DFT results

r²SCAN with HSE06 band edges run on SrCa3Ge2 (space group Pmc2_1), H_i, growth conditions most conducive to defect formation finished: formation energy in the +1 charge state with the Fermi level at the valence band maximum = 0.58 eV, formation energy in the -1 charge state with the Fermi level at the valence band maximum = 0.99 eV
DFT (r2SCAN) run on Y2Al3Si2 (space group C2/m), (001) slab, top layer a half-occupied layer of Al, then Al and Y finished: azimuthally averaged tensile surface stress = 0.3 N/m
DFT (r2SCAN) run on ZrCoP (space group Pnma), (210) slab, top layer P, then Zr finished: γ_surf = 1.94 J m-2
DFT (r2SCAN) run on YScO3 (space group P63/mmc) finished: formation enthalpy = -3.83 eV/atom
hybrid DFT (HSE06) run on Ga-1212 (Sr2YCu2GaO7), (310) slab, top layer Cu, then Ga, from the bulk band edges finished: electron affinity (EA) = 2.22 eV
DFT (r2SCAN) run on 2H-MoS2, nearest-neighbor Nb_Mo–P_S pair finished: E_rel (lowest found at r = 3.98 Å, q = -2, zero at the nearest pair) = -0.33 eV, E_rel (lowest found at r = 4.61 Å, q = -2, zero at the nearest pair) = -0.60 eV, E_rel (lowest found at r = 5.08 Å, q = -2, zero at the nearest pair) = -0.35 eV
DFT (r2SCAN) run on Dy2RuB6 (space group Pbam), (041) slab, top layer B, then 2 B finished: γ_surf = 2.36 J m-2
DFT (r2SCAN) run on CaAu3Ga (space group Pa-3), (100) slab, top layer Au, then CaGa finished: change in distance of the outermost Au atoms from the slab midplane on relaxation = -0.20 angstrom
r²SCAN+rVV10 run on Ca2ScGaTe5 (space group Cmc2_1), (010) slab, top layer ScTe, then Te finished: azimuthally averaged tensile surface stress = 0.5 N/m
DFT (r2SCAN) run on 15R-SiC finished: formation energy relative to the convex hull = 0.0 meV atom⁻¹, E_coh = 6.44 eV/atom, ρ = 3.22 g cm⁻³; vs observed: density 3.21 g/cm³ (15R); SiC (phase not stated): cohesive energy 1180 kJ/mol
r²SCAN+rVV10 run on Cs2RbO (space group C2/m) finished: interlayer d-spacing of the bulk = 8.07 angstrom, nearest atom-pair distance across the interlayer gap = 4.91 angstrom
DD-RSH-CAM run on Sr3Sc2O6 (space group I4/mmm), Sr_Sc finished: (+/−) level relative to the valence band maximum = 1.80 eV, (+/−) level's depth below the conduction band minimum = 3.71 eV